First-principles data

[GGA-PBE] MgCu₂TiO₄ (C2/m): Voigt–Reuss–Hill shear modulus = 50.44 GPa, Young's modulus E in the Hill approximation = 134.0 GPa
[GGA-PBE] W2MoTe3Se3, sheet: average nearest-neighbor distance ⟨dNN⟩ = 2.605 Å, thickness excluding van der Waals radii = 3.742 Å, lattice parameter along the a axis = 3.435 Å, b-axis length = 17.80 Å, avg. distance from Te to its 3 NNs = 2.726 Å
[optB88-vdW] BaCu2Se2 (I4/mmm), neutral Se vacancy, 25-atom cell, from the pure elements: energy of formation = 2.22 eV
[LDA] barium carbonate (Pnma), (001)-oriented surface, 17.8 Å slab: average nearest-neighbor distance ⟨dNN⟩ = 1.559 Å, distance between the top and bottom atomic planes of the slab = 16.03 Å, closest atom–atom distance = 1.273 Å